Calculations on Oᵢ diffusion in hexagonal TaSi₂ (tantalum disilicide) (space group No. 180) (highest saddle point for diffusion in the (001) plane, O coordinated by 2 Si and 1 Ta) with DFT (r2SCAN) yield a lower local-mode energy ħω_⊥ of oxygen transverse to the path (frozen host) of 72 meV and a vibrational quantum of O for the higher of two modes orthogonal to the reaction coordinate (rigid host) of 77 meV.